First-principles data

| crystal | space group | case | functional | density of states within about 0.4 eV of the Fermi level [states/eV per atom] |
|---|---|---|---|---|
| PtTe | R-3m | Ta substituting for Pt, 1 in 14 | OFR2 | 0.467 |